Crystal  Space group  System  Method  Reflectivity at 589 nm [%]  Refractive index at 589 nm  Im(ñ) at 589 nm  Refractive index at 193 nm  Im(ñ) at 193 nm
orthorhombic Ti4RhCu  Cmmm  using the Hf4RhCu cell parameters  DFT (PBEsol)  60.84  2.226  3.511  0.894  1.740